Task: estimate the r2SCAN result for the (110) face of cubic BaPbTiNbO6 in F-43m, no. 216.
Answer: WF 2.93 eV

Q: What does r2SCAN give for tetragonal BaTiNb2N4 in P4/nmm, no. 129?
A: The mass per unit volume is 6.29 g/cm³, the decomposition energy ΔEd (compound minus competing phases) is 177 meV per atom, the cohesive energy of the solid is 6.11 eV atom⁻¹ and the total density of states (TDOS) at EF is 0.36 per eV per atom.

Q: What does r²SCAN+rVV10 give for tetragonal Sr2NiTiO5 in P4/mmm, no. 123?
A: The bulk modulus B0 is 170 GPa.

Q: What does r2SCAN give for monoclinic ordered ZnSn0.5Ge0.5N2 in Pc, no. 7?
A: The ε∞ (r2SCAN) is 6.16.